DFT results

At the ωB97X-D3(BJ) level, gaseous MnCp(CO)2(CNMe)⁻ (doublet, anion of: dicarbonyl(cyclopentadienyl)(methyl isocyanide)manganese) (remark: the ion is at best metastable) shows a Hirshfeld atomic charge of Mn of -0.01 e, a Hirshfeld fragment charge of Cp of -0.24 e, a sum of the C and O Hirshfeld charges in each carbonyl ligand of -0.19 e, a Hirshfeld charge on MeNC of -0.37 e, an unpaired spin population on manganese from Hirshfeld analysis of 0.39 and a Hirshfeld spin population of the cyclopentadienyl (Cp) group of 0.06.